Simulation summary

| formula | space group | system | functional | remark | result |
|---|---|---|---|---|---|
| ZnO (zinc oxide) | - | defect pair of substitutional nitrogen on the oxygen site and a hydrogen interstitial defect, in its lowest form at each charge | HSEsol | not checked against measurements | (+/0) level relative to the valence band maximum 0.18 eV; ∂(ε(+1/0) − E_VBM)/∂P -33 meV/GPa; pressure coefficient of E_C − ε(+1/0) 47 meV/GPa |
| AB-type thermal ALD of IrSi (A = Ir(Cp)(CO)2, B = SiH2I2) on Si-terminated IrSi(011) (cell axes b < a < c) | - | doses: 10 Pa for 2 s then 100 Pa for 10 s, with 5 s purges | a mean-field microkinetic model on r²SCAN+rVV10//rev-vdW-DF2 (worse than guessing on published processes) | this model missed its lab check; growth from the precursor alone may be false; the precursor already loosens a ligand as it lands; the model has no sink for the precursor's carbon, so any that stays limits growth; some by-products' volatility is assumed; self-limited growth, off the film's composition, with solid SiC favoured | net Ir growth per cycle at 400 °C 2.6 atoms/nm²; net Si growth per cycle at 400 °C 4.4 atoms/nm² |
| wurtzite Al0.67Sc0.33N containing 8.33 at.% yttrium relative to total cations | - | (0001) film at +3% biaxial strain, one quasi-random Al28Sc16Y4N48 cell | DFT-LDA | not checked against measurements | static dielectric tensor component ε_11 = ε_22 at constant strain (3 ∥ c) 10.91; ε_33^S (static) 20.86 |
| germanium substituting for gallium near the interface of amorphous SiO2 on amorphous InGaZnO4, model 2 | - | 4.1 Å into the amorphous InGaZnO4 from interface 1 | r2SCAN meta-GGA | one site in one model; shallow levels aren't counted | q for E_VBM ≤ E_F ≤ E_CBM in a-InGaZnO4 1 e |
| an isolated pair of neutral Sc and Hg atoms | - | lowest electronic state found, head-on collision, by centre-of-mass energy | scalar-relativistic PBE0 | not checked against measurements | distance of closest approach at 1 eV 2.354 Å; distance of closest approach at 3 eV 2.067 Å; distance of closest approach at 10 eV 1.742 Å; distance of closest approach at 30 eV 1.437 Å; distance of closest approach at 100 eV 1.126 Å; distance of closest approach at 300 eV 0.875 Å |
| amorphous SiO2 with 4.1 OH per nm² | - | tricarbonyl(trimethylenemethane)ruthenium adsorbed on a full inhibitor layer of butyltrihydroxysilane (bound by Si(nBu)(OH)3 + H* → SiC4H11O2* + H2O; 2.8 per nm²), less one molecule per cell,, 1.45 nm² cell | HSE06-D3(BJ)//r²SCAN+rVV10 | not checked against measurements; one patch of a glass that a learned potential made; the slab has a lower form | molecular ΔE_ads (negative for binding) -0.66 eV |
| monoclinic hafnium oxide | - | nitrogen interstitial defect, net spin 0 μB at charge +1 and 1 μB at charge 0, in a metastable form at charge +1 | HSE06 hybrid DFT | a lower electronic state was found; one vibration describes it poorly; the host also self-traps holes; such barriers missed their lab check, and real ones can be far lower | height of the crossing point above the initial-state minimum in the configuration coordinate diagram, hole capture at q = 0 0.04 eV |
| Si2N2O (disilicon dinitride oxide) | Cmc21 | defect pair of substitutional carbon on the nitrogen site and substitutional carbon on the nitrogen site, charge 0, C1 symmetry | r2SCAN meta-GGA | - | ⟨d(C–Si)⟩ over 3 Si neighbors of one of the defect's two C atoms 1.806 Å; average C–Si distance over 3 neighbors for the second of the defect's two C atoms 1.812 Å; net integrated spin magnetization 2 Bohr magnetons |
| 5-layer stack of BN in Ab Bc Ca Bc Ab stacking | - | sites lettered from the bottom, anions in capitals | r²SCAN+rVV10 | not checked against measurements | interlayer binding energy per interface 21.52 meV/Å² |
| cubic diamond (carbon) | - | defect pair of boron on a lattice site and a monovacancy, charge 0, spin 1/2, about Cs symmetry, nucleus: C with 4 C at 1.50 to 1.56 Å, 1.5 Å from the atom with the most spin, mean of 2 alike | HSE06 hybrid DFT | may be spin-contaminated | isotropic ¹³C hyperfine coupling constant -15.9 MHz; dipolar ¹³C hyperfine coupling constant T (A∥ = a_iso + 2T) 1.16 MHz; spin-up minus spin-down electron count in the atom's Voronoi cell -0.003 electrons; s contribution to the site's PAW-sphere spin magnetisation -0.003 electrons; local p-channel spin population (PAW-sphere projection) -0.011 electrons |
| amorphous In-Ga-Zn oxide (In:Ga:Zn = 1:1:2) | - | O atom (of a hydroxyl; neighbours Zn at 2.13 Å (which has 4 O), In at 2.17 Å (5 O), In at 2.39 Å (5 O); H at 1.018 Å; 1.02 Å from the defect) at interstitial H (charge +1; as a hydroxyl; nearest metals In at 2.5 Å, Zn at 2.5 Å, In at 2.7 Å, In at 2.7 Å and Zn at 2.7 Å) | LAK on r²SCAN geometries | such values missed their lab check; a learned potential made the glass | C_Q (e²qQ/h) of ¹⁷O -3.02 MHz; electric field gradient asymmetry parameter 0.18 |
| 4H-SiC | P63mc | C on Si's site next to interstitial H, 4H polytype, charge 0, Cs symmetry, local vibrational mode: the 4th highest of 5, mostly of atoms other than the defect's H and C, in a phonon gap | r2SCAN meta-GGA | its lab check passed, but had no case like this | harmonic vibrational frequency 695 cm⁻¹; ω_harm (¹²C → ¹³C at the defect's C) 694 cm⁻¹; harmonic vibrational frequency with carbon-13 substituted for carbon-12 at a neighboring site 1.58 Å from the defect's carbon atom 680 cm⁻¹ |